Computed values

| Compound | System | Functional | Remark | Result |
|---|---|---|---|---|
| gas-phase reaction HfI2 → HfI + I | - | ωB97M(2)//PBE0-D3(BJ) | not checked against measurements; spin-orbit coupling is treated only roughly | DH_298 (bond dissociation enthalpy) 381.6 kJ mol⁻¹ |
| gas-phase reaction As(hmds)3 → As(hmds)2 + hmds | hmds: bis(trimethylsilyl)amido | ωB97M-V//PBE0-D3(BJ) | not checked against measurements | DH_298 (bond dissociation enthalpy) 245.4 kJ mol⁻¹; reaction Gibbs energy, ΔrG, at T = 298 K and p = 1 bar 159 kJ mol⁻¹; reaction Gibbs energy, ΔrG, at T = 500 K and p = 1 bar 101 kJ mol⁻¹; reaction Gibbs energy, ΔrG, at T = 700 K and p = 1 bar 45 kJ mol⁻¹ |
| gas-phase reaction AlMeCl2(PH3) → AlMeCl2 + PH3 | - | r²SCAN-D4//PBE0-D3(BJ) | this method missed its lab check | DH_298 (bond dissociation enthalpy) 63.9 kJ mol⁻¹ |
| gas-phase reaction AlMe2(vinyl) → AlMe2 + vinyl | - | PBE0-D3(BJ) | not checked against measurements | DH_298 (bond dissociation enthalpy) 366.2 kJ mol⁻¹; reaction entropy change at 298 K, 1 bar 163 J/(mol K) |
| gas-phase reaction TiH(OMe)3 → TiH(OMe)2 + OMe | - | r²SCAN-D4//PBE0-D3(BJ) | not checked against measurements | DH_298 (bond dissociation enthalpy) 425.9 kJ mol⁻¹ |
| gas-phase reaction Al(dmamp)3 → Al(dmamp)2 + dmamp | dmamp: 1-dimethylamino-2-methyl-2-propoxo | ωB97M(2)//PBE0-D3(BJ) | not checked against measurements | DH_298 (bond dissociation enthalpy) 509.2 kJ mol⁻¹ |
| the gas-phase reaction AlMe3(C2H4) → AlMe3 + C2H4 | - | CCSD(T)//PBE0-D3(BJ) | a ligand is only loosely held | DH_298 (bond dissociation enthalpy) 29.2 kJ mol⁻¹ |
| gas-phase reaction Sn(OiPr)2 → Sn(OiPr) + OiPr | - | r²SCAN-D4//PBE0-D3(BJ) | not checked against measurements | DH_298 (bond dissociation enthalpy) 334.8 kJ mol⁻¹ |
| gas-phase reaction VO(NEtMe)3 → VO(NEtMe)2 + NEtMe | - | r²SCAN-D4//PBE0-D3(BJ) | not checked against measurements | DH_298 (bond dissociation enthalpy) 285.0 kJ mol⁻¹ |
| the gas-phase reaction BBr3(C2H4) → BBr3 + C2H4 | - | CCSD(T)//PBE0-D3(BJ) | a ligand is only loosely held | DH_298 (bond dissociation enthalpy) 7.2 kJ mol⁻¹ |
| the gas-phase reaction PMe2(tBu) → PMe2 + tBu | - | ωB97M(2)//PBE0-D3(BJ) | - | DH_298 (bond dissociation enthalpy) 286.1 kJ mol⁻¹ |
| the gas-phase reaction AlH2F → AlH2 + F | - | PBE0-D3(BJ) | not checked against measurements | DH_298 (bond dissociation enthalpy) 634.7 kJ mol⁻¹; reaction entropy change at 298 K, 1 bar 131 J/(mol K) |
| gas-phase reaction Sc(OAc)3 → Sc(OAc)2 + OAc | - | ωB97M-V//PBE0-D3(BJ) | not checked against measurements | DH_298 (bond dissociation enthalpy) 561.9 kJ mol⁻¹; reaction Gibbs energy, ΔrG, at T = 298 K and p = 1 bar 502 kJ mol⁻¹; reaction Gibbs energy, ΔrG, at T = 500 K and p = 1 bar 460 kJ mol⁻¹; reaction Gibbs energy, ΔrG, at T = 700 K and p = 1 bar 418 kJ mol⁻¹ |
| gas-phase reaction ZnCl2 → ZnCl + Cl | - | r²SCAN-D4//PBE0-D3(BJ) | - | DH_298 (bond dissociation enthalpy) 426.3 kJ mol⁻¹ |
| gas-phase reaction Ti(NHMe)4 → Ti(NHMe)3 + NHMe | - | r²SCAN-D4//PBE0-D3(BJ) | not checked against measurements | DH_298 (bond dissociation enthalpy) 334.0 kJ mol⁻¹ |
| gas-phase reaction Sc(iBu)Cl2 → ScCl2 + iBu | - | ωB97M(2)//PBE0-D3(BJ) | not checked against measurements | DH_298 (bond dissociation enthalpy) 291.5 kJ mol⁻¹ |
| gas-phase reaction ZnMe(CH2tBu) → ZnMe + CH2tBu | - | CCSD(T)//PBE0-D3(BJ) | the same calculation in ωB97M-V missed its lab check | DH_298 (bond dissociation enthalpy) 312.3 kJ mol⁻¹ |
| gas-phase reaction CoCp(cod) → Co(cod) + Cp | cod: 1,5-cyclooctadiene | r²SCAN-D4//PBE0-D3(BJ) | not checked against measurements | DH_298 (bond dissociation enthalpy) 395.7 kJ mol⁻¹ |
| the gas-phase reaction AuMe3(CNMe) → AuMe3 + CNMe | CNMe: methyl isocyanide | ωB97M-V//PBE0-D3(BJ) | this method missed its lab check | DH_298 (bond dissociation enthalpy) 133.0 kJ mol⁻¹; reaction Gibbs energy, ΔrG, at T = 298 K and p = 1 bar 90 kJ mol⁻¹; reaction Gibbs energy, ΔrG, at T = 500 K and p = 1 bar 59 kJ mol⁻¹; reaction Gibbs energy, ΔrG, at T = 700 K and p = 1 bar 29 kJ mol⁻¹ |
| gas-phase reaction LaCp2(OtBu) → LaCp2 + OtBu | - | CCSD(T)//PBE0-D3(BJ) | not checked against measurements; a large T1 diagnostic | DH_298 (bond dissociation enthalpy) 489.5 kJ mol⁻¹ |
| the gas-phase reaction ZrCp2(OtBu)2 → ZrCp2(OtBu) + OtBu | - | ωB97M-V//PBE0-D3(BJ) | not checked against measurements | DH_298 (bond dissociation enthalpy) 398.4 kJ mol⁻¹; reaction Gibbs energy, ΔrG, at T = 298 K and p = 1 bar 337 kJ mol⁻¹; reaction Gibbs energy, ΔrG, at T = 500 K and p = 1 bar 294 kJ mol⁻¹; reaction Gibbs energy, ΔrG, at T = 700 K and p = 1 bar 250 kJ mol⁻¹ |
| gas-phase reaction WF5Cl → WF5 + Cl | - | ωB97M-V//PBE0-D3(BJ) | - | DH_298 (bond dissociation enthalpy) 305.8 kJ mol⁻¹; reaction Gibbs energy, ΔrG, at T = 298 K and p = 1 bar 258 kJ mol⁻¹; reaction Gibbs energy, ΔrG, at T = 500 K and p = 1 bar 226 kJ mol⁻¹; reaction Gibbs energy, ΔrG, at T = 700 K and p = 1 bar 195 kJ mol⁻¹ |
| gas-phase reaction TiH3 → TiH2 + H | - | r²SCAN-D4//PBE0-D3(BJ) | not checked against measurements | DH_298 (bond dissociation enthalpy) 248.2 kJ mol⁻¹ |
| the gas-phase reaction Sr(tfac)2 → Sr(tfac) + tfac | tfac: trifluoroacetylacetonato | CCSD(T)//PBE0-D3(BJ) | not checked against measurements | DH_298 (bond dissociation enthalpy) 512.5 kJ mol⁻¹ |
| gas-phase reaction Rh(allyl)(chd) → Rh(allyl) + chd | chd: 1,3-cyclohexadiene | ωB97M-V//PBE0-D3(BJ) in PySCF | not checked against measurements | DH_298 (bond dissociation enthalpy) 229.5 kJ mol⁻¹ |
| gas-phase reaction AlCp3 → AlCp2 + Cp | - | PBE0-D3(BJ) | not checked against measurements | DH_298 (bond dissociation enthalpy) 261.5 kJ mol⁻¹; reaction entropy change at 298 K, 1 bar 189 J/(mol K) |
| the gas-phase reaction LaCp3(OH2) → LaCp3 + H2O | - | CCSD(T)//PBE0-D3(BJ) | not checked against measurements | DH_298 (bond dissociation enthalpy) 54.9 kJ mol⁻¹ |
| gas-phase reaction Ta(NEt)F3 → Ta(NEt)F2 + F | - | PBE0-D3(BJ) | - | DH_298 (bond dissociation enthalpy) 610.7 kJ mol⁻¹; reaction entropy change at 298 K, 1 bar 148 J/(mol K) |
| gas-phase reaction CoCp(vtms)(CO) → CoCp(vtms) + CO | vtms: vinyltrimethylsilane | PBE0-D3(BJ) | this method missed its lab check; the functionals disagree widely | DH_298 (bond dissociation enthalpy) 100.2 kJ mol⁻¹; reaction entropy change at 298 K, 1 bar 179 J/(mol K) |
| gas-phase reaction CuCl(NMe3) → CuCl + NMe3 | - | ωB97M(2)//PBE0-D3(BJ) | this method missed its lab check | DH_298 (bond dissociation enthalpy) 204.4 kJ mol⁻¹ |
| gas-phase reaction BMe2(SH) → BMe2 + SH | - | ωB97M(2)//PBE0-D3(BJ) | not checked against measurements | DH_298 (bond dissociation enthalpy) 461.9 kJ mol⁻¹ |
| gas-phase reaction TaCl4(NEt2) → TaCl3(NEt2) + Cl | - | r²SCAN-D4//PBE0-D3(BJ) | - | DH_298 (bond dissociation enthalpy) 374.8 kJ mol⁻¹ |